Simulation summary

Formula & Case & Functional & Remark & Share of N in the valence band edge & Share of O in the valence band edge & Share of Ti in the conduction band edge \\
\hline
anatase TiO2 supercell of 8 formula units with 2 Sb substituting for Ti and 2 N for O & lowest arrangement found, stress-free, space group Pmm2 & r²SCAN+rVV10 & not checked against measurements & 0.60 & 0.32 & 0.98 \\